Formula & Symmetry & System & Theory & Remark & Result & expt. \\
\hline
TiWAlC & P-3m1 & - & optB86b-vdW & - & E$_{form}$ -0.42 eV per atom & - \\
zinc-blende boron nitride & - & - & DFT-LDA & - & computed energy band gap 4.42 eV & band gap 6.4 eV (cubic) \\
Hg$_2$SSe$_4$TeZn$_4$ & C2, no. 5 & +1.2% [100]/[010] shear strain & DFT (PBEsol) & - & lowest Γ-point phonon frequency excluding acoustic modes (imaginary reported as negative) 23.15 1/cm & - \\
intermetallic YAuIn & P-62m, #189 & - & LDA (VWN) & - & density of electronic states g(E) within roughly 0.2 eV on either side of the Fermi level 0.376 states/eV per atom & - \\
intermetallic BaCa$_3$Pd & Pm-3m, #221 & - & DFT (PBEsol) & without LO-TO splitting & ω$_{max}$(Γ) 191 1/cm & - \\
Mg2LaGdSc4Pt4 & C2/m & - & r2SCAN meta-GGA & - & total magnetic moment per atom 0.64 μ_B/atom & - \\
V$_2$Zr$_2$C$_3$Si & Imm2, #44 & keeping the Zr$_2$Ta$_2$C$_3$Si lattice & DFT (PBEsol) & - & computed energy band gap 0.00 eV & - \\
intermetallic TiTa$_2$Nb$_3$ & P4/mmm, #123 & [110] axis strained uniaxially by +3% & r2SCAN+SOC & - & density of electronic states g(E) within roughly 0.2 eV on either side of the Fermi level 1.607 states/eV per atom; total energy per atom referenced to zero strain 4.324 meV per atom; uniaxial tensile stress (negative in compression) 2.902 GPa & - \\
Zn$_3$As$_2$O$_8$ & P-1, #2 & - & DFT-LDA & - & harmonic average of the effective mass of holes over crystal directions 1.670 m₀ & - \\
PbPtS$_2$Se & C2/m, #12 & - & AM05 & doubtful: it includes the strain energy of another functional's geometry & E$_{form}$ -0.08 eV per atom & - \\
intermetallic ScNi$_4$Au & F-43m, #216 & under uniaxial strain of +3.6% in the [111] direction, other dimensions fixed & PET-MAD-S 1.6 (machine-learned potential) & without LO-TO splitting & ω$_{max}$(Γ) 344 1/cm & - \\
intermetallic BaAlIn$_3$ & I4mm, #107 & - & DFT (PBEsol) & - & bulk modulus 45 GPa & - \\
intermetallic Nb$_4$AgPd & Cmmm, #65 & - & rev-vdW-DF2 & - & density of electronic states g(E) within roughly 0.4 eV on either side of the Fermi level 0.693 states/eV per atom & - \\
O1-nickel(IV) oxide & P-3m1, #164 & [1-100] axis strained uniaxially by -1.6% & rVV10 & doubtful: it relaxed to a cell whose proportions differ from the given one's by over 8% & lowest Γ-point phonon frequency excluding acoustic modes (imaginary reported as negative) 468.9 1/cm & - \\
Fe$_2$Mn$_4$GeSi & P-4m2, #115 & - & PET-OMat-S (machine-learned potential) & - & isotropic shear modulus μ (Hill approximation) 119.8 GPa; VRH Young's modulus 304.3 GPa; C11 397.3 GPa; C12 107.3 GPa; C13 160.9 GPa; C33 334.6 GPa & - \\
lutetium scandium sulfide (Lu$_3$ScS$_8$) & P1, #1 & - & HSE06 hybrid DFT & doubtful: it includes the strain energy of another functional's geometry & E$_{form}$ -1.80 eV per atom & - \\
ordered Sn$_{0.1}$Ge$_{0.3}$Si$_{0.6}$ & Imm2, #44 & biaxially strained by -3% in the (100) plane & GFN1-xTB (tight binding) & without LO-TO splitting & ω$_{max}$(Γ) 467 1/cm & - \\
ZnTeO$_4$ & P2/c, #13 & - & DFT (PBEsol) & - & isotropic shear modulus μ (Hill approximation) 61.13 GPa; VRH Young's modulus 160.0 GPa; Voigt-Reuss-Hill Poisson ratio ν$_{VRH}$ 0.309; polycrystalline longitudinal sound velocity 5.896 km s⁻¹; transverse elastic wave velocity in the polycrystal 3.102 km s⁻¹ & - \\
intermetallic MnFe$_2$Al$_3$ & P4/mmm, #123 & - & PET-OMat-S (machine-learned potential) & - & volume per atom 12.2 Å3/atom & - \\
SrRhGe2Si & I4mm & - & r2SCAN+rVV10 & - & density of electronic states g(E) within roughly 0.2 eV on either side of the Fermi level 0.340 states/eV per atom & - \\
Heusler GaMnCo$_2$ & Fm-3m, #225 & [110] axis strained uniaxially by +1.6% & r2SCAN meta-GGA & - & lowest Γ-point phonon frequency excluding acoustic modes (imaginary reported as negative) 217.0 1/cm & - \\
ZnCd$_4$Se$_2$Te$_3$ & R3m, #160 & - & PET-MAD-S 1.6+D3(BJ) (machine-learned potential) & - & isotropic shear modulus μ (Hill approximation) 15.24 GPa; VRH Young's modulus 41.05 GPa; C11 69.09 GPa; C12 32.91 GPa; C13 30.11 GPa; C33 78.45 GPa & - \\
rubidium gold sulfide (RbAu$_3$S$_2$) & P-3m1, #164 & keeping the CsAu$_3$S$_2$ lattice & HSE06 hybrid DFT & - & computed E$_g$^dir 3.416 eV & - \\
MoNb5N6 & P-6m2 & - & DFT (PBEsol) & - & lowest Γ-point phonon frequency excluding acoustic modes (imaginary reported as negative) 84.72 1/cm; ab-plane electron-phonon resistivity at 300 K 22.51 μΩ-cm; 300 K lattice-scattering resistivity along c 81.16 μΩ-cm; EPC constant λ 0.323; average distance an electron travels between collisions at 300 K 7.929 nm & - \\